Formula; Symmetry; observed; Method; Result
Au2Pd3La3; P-62m, no. 189; -; r²SCAN; "single-crystal elastic constant C11 125 GPa; single-crystal elastic constant C12 76.1 GPa; single-crystal elastic constant C13 65.0 GPa; single-crystal elastic constant C33 130 GPa; single-crystal elastic constant C44 31.5 GPa"
Au2Mg2SrGe2; R-3m, no. 166; -; r²SCAN; "avg. Bader vol. (Sr) 20.2 Å3; avg. Bader vol. (Mg) 6.5 Å3; avg. Bader vol. (Au) 33.8 Å3; avg. Bader vol. (Ge) 26.1 Å3"
ordered Ba0.875Sr0.125TiO3; I4mm, no. 107; -; GW (G0W0 from r²SCAN); "renormalisation factor Z at the valence-band maximum 0.73; quasiparticle weight at the conduction band minimum 0.75; computed Eg^SOC 3.54 eV"
C12H20N12Na2NiO18; P-1, no. 2; -; r²SCAN+rVV10; "average Bader charge of Na 0.91 e; average Bader charge of Ni 1.07 e; average Bader charge of C 1.99 e; average Bader charge of O -1.25 e; average Bader charge of N -1.34 e; average Bader charge of H 0.60 e"
CaCrTiP3O12; R3c, no. 161; -; r²SCAN+U shifted to the HSE06 gap; "refractive index at 589 nm (E ⊥ c) 1.78; real part of the refractive index for E ∥ c at 589 nm 1.82"
ZnNi6Mn; P4/mmm, no. 123; -; r²SCAN; "relative change in magnetic moment per unit volumetric strain, (dM/M)/(dV/V) 0.69; bulk modulus (K) 191 GPa"
m-ZrO2; -; -; r²SCAN; "me* (6° from a*) 1.1 m_e; effective electron mass in the b direction 1.5 m_e; electron effective mass in a direction tilted 6 degrees from the c axis 7.3 m_e"
ordered Ba0.2Ca0.8Se; C2/m, no. 12; -; r²SCAN+rVV10 shifted to the HSE06 gap; "energy at which direct absorption first reaches 1 per micrometre 3.52 eV; computed absorption onset relative to the band gap 0.67 eV; energy at which direct absorption first reaches 10 per micrometre 3.75 eV; direct optical absorption coefficient α at λ = 589 nm 0.00 per μm; photovoltaic efficiency limit of a 0.5 μm film from direct optical transitions 1.0 %"
GaAgBa2; P4/mmm, no. 123; -; r²SCAN; "average Bader charge of Ba 1.11 e; average Bader charge of Ag -1.01 e; average Bader charge of Ga -1.21 e"
MgXe2; P4/nmm; -; HSE; computed Eg^SOC 0.00 eV
ZnMn2V; P4/mmm, no. 123; -; r²SCAN; "saturation magnetization 0.79 T; P(EF) -28 %"
PtPdBr6; P-31m, no. 162; -; r²SCAN+rVV10 shifted to the HSE06 gap; "computed absorption onset relative to the band gap 0.02 eV; energy at which direct absorption first reaches 10 per micrometre 1.91 eV; photovoltaic efficiency limit of a 0.5 μm film from direct optical transitions 25.3 %"
CuRh3Ba4; Pmm2, no. 25; -; r²SCAN; "mean-field critical temperature 124 K; θCW 123 K"
NaFeVSe3; P21/m; -; r²SCAN; "Fe 3d contribution to N(EF) in states per eV per Fe atom 0.29; V 3d contribution to N(EF) in states per eV per V atom 0.33; Se 4p contribution to N(EF) in states per eV per Se atom 0.12"
NpCdRb2O6; Fm-3m, no. 225; -; r²SCAN; O NQR frequency ν_NQR (highest line) 1.31 MHz
Au2PtBa6S; R3, no. 146; -; r²SCAN; "sulfur electric field gradient (Vzz) -0.33 ×10²¹ V/m²; ηQ(S) 0.00; absolute value of eQV_zz/h at the sulfur nucleus 0.560 MHz; S NQR frequency ν_NQR (highest line) 0.280 MHz"
Ta4NiTe4; Pbam, no. 55; -; r²SCAN+rVV10; "n(Ni 3d) per atom summed over filled states 8.6; normalized first moment of the occupied Ni 3d projected density of states about EF -3.26 eV; n(Ta 5d) per atom summed over filled states 4.1; normalized first moment of the occupied Ta 5d projected density of states about EF -2.64 eV; n(Te 5s) per atom summed over filled states 1.8; normalized first moment of the occupied Te 5s projected density of states about EF -11.47 eV"
MnSr2Si2O7; P-421m, no. 113; -; r²SCAN+U; CBM effective mass 0.47 m_e
IrNiF6; P-31c, no. 163; -; r²SCAN+U; "elastic shear modulus 32.6 GPa; E 83.1 GPa; negative ratio of transverse to axial strain 0.28; calculated density 6.39 g cm⁻³; bulk modulus (K) 60.5 GPa; elastic anisotropy index Aᵁ 0.72"
PbBa2; Pnma, no. 62; formation enthalpy = -201 kJ/mol; r²SCAN; formation energy -0.74 eV/atom
Zn5Au6; Immm, no. 71; -; r²SCAN; "interband part of Im ε(ω) at a photon energy of 3 eV 7.9; interband part of Im ε(ω) at a photon energy of 5 eV 3.8"
EuHfB2O6; R-3, no. 148; -; r²SCAN; CBM effective mass 1.30 m_e
SnCo2FeN; P4/mmm, no. 123; -; r²SCAN; "relative change in magnetic moment per unit volumetric strain, (dM/M)/(dV/V) 1.80; bulk modulus (K) 184 GPa"
Sr2Sb; P4/nmm; -; HSE; computed Eg (direct) 0.69 eV